[ωB97M-V/SMD//B3LYP-D4 with no outer waters] CrO3Cl2²⁻ (aq), trigonal bipyramidal, spin multiplicity 1: minimum chromium–chlorine Wiberg bond index = 0.37, Cr–Cl Wiberg bond index (highest value) = 0.38, Wiberg bond index between chromium and the oxo oxygen = 1.57